First-principles data

| Compound | Symmetry | System | Method | Result |
|---|---|---|---|---|
| monoclinic BaAgNiAl5 | C2/m, No. 12 | +1.5% [010] uniaxial strain | LDA | near-Fermi-level density of states (DOS, window half-width ≈ 0.4 eV) 0.327 states/eV per atom |
| Nb3Mn5Co3Zn | P3m1 | +0.75% uniaxial strain along [0001] | OFR2 | near-Fermi-level density of states (DOS, window half-width ≈ 0.4 eV) 1.073 states/eV per atom; DOS spin polarization near E_F -5.61 %; maximum local spin moment 1.378 μ_B |
| VGa12 | Im-3 | - | r2SCAN | near-Fermi-level density of states (DOS, window half-width ≈ 0.4 eV) 0.361 states/eV per atom; DOS spin polarization near E_F -14.98 %; maximum local spin moment 1.460 μ_B |
| orthorhombic RuSi2 | Pnnm, No. 58 | in the CoSi2 lattice | r2SCAN | near-Fermi-level density of states (DOS, window half-width ≈ 0.4 eV) 0.506 states/eV per atom |
| USbBi | P4/nmm | +3.6% biaxial strain in the (001) plane | SCAN+rVV10 | near-Fermi-level density of states (DOS, window half-width ≈ 0.4 eV) 2.324 states/eV per atom; maximum local spin moment 2.492 μ_B |
| rhombohedral B6AlSb6As | R3m, No. 160 | at 2 GPa | PBEsol | near-Fermi-level density of states (DOS, window half-width ≈ 0.4 eV) 0.131 states/eV per atom |
| trigonal ordered ZrSe1.2Te0.8 | P-3m1, No. 164 | under biaxial strain of +0.5% in the (0001) plane | r2SCAN+rVV10 | near-Fermi-level density of states (DOS, window half-width ≈ 0.4 eV) 0.234 states/eV per atom; energy relative to the unstrained structure 0.371 meV atom⁻¹; mean in-plane stress σ_∥ (positive = tensile) 0.487 GPa |
| tetragonal MgHfPtZn | P-42m, No. 111 | - | HSE06 | near-Fermi-level density of states (DOS, window half-width ≈ 0.4 eV) 0.304 states/eV per atom |